Computed values

Formula  Space group  Case  Method  Surface formation energy [J m-2]
orthorhombic LaGaO₃  Pnma  (121) surface  r2SCAN  1.2